DFT results

Q: What does r2SCAN+rVV10 give for a 4-atom Nb cluster on bare wurtzite ZnO(10-10) (lowest heaped or upright form)?
A: The minimum Nb-Nb interatomic distance in the cluster is 2.39 Å, the shortest distance to a surface O atom is 2.14 Å, the net Bader charge of the cluster is 1.82 e, the cluster net spin magnetic moment from Hirshfeld analysis is 1.2 μ_B and the adhesion energy relative to the free cluster frozen in its supported geometry (positive = bound) is 7.29 eV.